Simulation summary

Within DFT-r2SCAN, monoclinic PtCu6Ga2 intermetallic in C2/c is found to have a per-atom electron population of the occupied Pt(5d) states of 9.1, an E_F-referenced center of mass of the occupied Pt 5d partial DOS of -3.87 eV, a per-atom electron population of the occupied Cu(3d) states of 9.8, an E_F-referenced center of mass of the occupied Cu 3d partial DOS of -3.08 eV, a per-atom electron population of the occupied Ga(4s) states of 1.3 and an E_F-referenced center of mass of the occupied Ga 4s partial DOS of -7.19 eV.

monoclinic MnZr2S4 (manganese zirconium sulfide) in Cm was studied in DFT-r2SCAN, where its total magnetic moment per atom equals 0.4 μB/atom.

Within DFT-r2SCAN, orthorhombic Sc6MnPt5 intermetallic in Immm is found to have an average volume per atom of 18 Å3/atom.

monoclinic CsAcSnS3 (cesium actinium tin sulfide) in P2_1/m was studied in r2SCAN+rVV10, where its mean Bader charge on cesium atoms equals 0.82 e, its mean Bader charge on actinium atoms equals 2.06 e, its mean Bader charge on tin atoms equals 0.87 e and its mean Bader charge on sulfur atoms equals -1.25 e.

Within DFT-HSE06, triclinic ordered Sb2Se0.75S2.25 in P-1 is found to have a theoretical smallest valence-to-conduction band separation at the same k-point of 1.80 eV, a theoretical E_g^SOC of 1.63 eV and a theoretical minimum direct band gap with spin-orbit coupling of 1.73 eV.

Rb4Ce3ScSe8 in R-3m was studied in r2SCAN+rVV10, where its per-atom electron population of the occupied Se(4p) states equals 4.8 and its DOS-weighted average of E − E_VBM over occupied Se 4p states equals -2.75 eV.

LaVSi3 in P63/mmc was studied in DFT-r2SCAN, where its bulk modulus K equals 97 GPa.

orthorhombic KNi(SO4)F in Pna2_1 was studied in r2SCAN+U, where its formation energy equals -2.0 eV/atom.

Within DFT-r2SCAN, ScTiPt6 in P4/mmm is found to have a scandium 3d density of states at the Fermi energy per eV per scandium atom of 0.065, a titanium 3d density of states at the Fermi energy per eV per titanium atom of 0.14 and a platinum 5d density of states at the Fermi energy per eV per platinum atom of 0.51.

Within r2SCAN+rVV10 shifted to the HSE06 gap, monoclinic sodium tetrafluoroantimonate(III) in P2_1/c is found to have an E_onset (direct absorption, α = 1/μm) of 5.72 eV, a theoretical absorption onset energy minus bandgap of 0.15 eV, an E_onset (direct absorption, α = 10/μm) of 5.78 eV, a direct-transition absorption coefficient α(589 nm) of 0.00 per μm and a maximum theoretical PV efficiency for a 0.5-micrometer-thick absorber (direct absorption only) of 0.0 %.

orthorhombic Y3Zr2Zn3 intermetallic in Immm was studied in DFT-r2SCAN, where its absorptive part of the interband relative permittivity at 3 eV equals 15 and its absorptive part of the interband relative permittivity at 5 eV equals 5.4.

Within DFT-r2SCAN, monoclinic Sc5Ni intermetallic in C2/m is found to have an elastic modulus c46 of -5.1 GPa.

monoclinic C8H5F in P2_1/c was studied in r2SCAN+rVV10, where its electron effective mass equals 3.90 mₑ.

monoclinic SrYCuTe3 (strontium yttrium copper telluride) in P2_1/m was studied in r2SCAN+rVV10, where its mean Bader charge on strontium atoms equals 1.49 e, its mean Bader charge on yttrium atoms equals 1.85 e, its mean Bader charge on copper atoms equals 0.16 e and its mean Bader charge on tellurium atoms equals -1.17 e.

monoclinic CoN2Se2 in C2/m was studied in r2SCAN+rVV10, where its small-sphere absorption in water over the 400–700 nm range equals 16 μm²/μm³ and its small-sphere absorption in water over the 700–1350 nm range equals 3.7 μm²/μm³.

tetragonal BaMgAlGe2 (barium magnesium aluminum germanide) in I-4m2 was studied in DFT-r2SCAN, where its rigidity modulus equals 29.0 GPa, its tensile modulus equals 72.2 GPa, its Poisson's ratio equals 0.24, its ρ equals 4.62 g/cm^3, its bulk modulus (K) equals 44.1 GPa and its elastic anisotropy (universal index) equals 1.1.

Na2Ga2TeSe3 in C2 was studied in DFT-HSE06, where its theoretical energy band gap equals 2.7 eV.

Within r2SCAN shifted to the HSE06 gap, orthorhombic NaAc4AuO8 (sodium actinium gold oxide) in Cmmm is found to have an E_onset (direct absorption, α = 1/μm) of 4.25 eV, a theoretical absorption onset energy minus bandgap of 0.81 eV, an E_onset (direct absorption, α = 10/μm) of 5.37 eV, a direct-transition absorption coefficient α(589 nm) of 0.00 per μm and a maximum theoretical PV efficiency for a 0.5-micrometer-thick absorber (direct absorption only) of 0.2 %.

Within DFT-r2SCAN, orthorhombic Ti3SnC (titanium tin carbide) in Cmcm is found to have an intensity reflection coefficient at 450 nm of 47 %, an intensity reflection coefficient at 550 nm of 47 %, an intensity reflection coefficient at 633 nm of 44 % and an intensity reflection coefficient at 650 nm of 45 %.

Within DFT-r2SCAN, rhombohedral Zr3Fe7ZnAl intermetallic in R3m is found to have a theoretical energy band gap of 0.0 eV.

Cr2Te4O11 in P21/c was studied in r2SCAN+U, where its abs(m_spin) on Cr (SOC) equals 2.40 μ_B.

Within DFT-r2SCAN, orthorhombic strontium tungsten oxide in Cmc2_1 is found to have an average volume per atom of 13 Å3/atom.

Within r2SCAN+rVV10, SrHf4Se8 in R-3m is found to have an intensity reflection coefficient at 450 nm of 34 %, an intensity reflection coefficient at 550 nm of 32 %, an intensity reflection coefficient at 633 nm of 23 % and an intensity reflection coefficient at 650 nm of 22 %.

Within r2SCAN+U, monoclinic manganous sulfate in C2/c is found to have a magnitude of the S quadrupole coupling constant of 1.55 MHz and a highest NQR transition frequency for S of 0.865 MHz.